Simulation summary

Y₂Sc₂O [P4/mmm]
functional: DFT-PBEsol
lattice parameter along the a axis: 4.953 angstrom
lattice parameter c: 4.246 angstrom
ρ: 4.523 g/cm³
average nearest-neighbor distance: 2.492 angstrom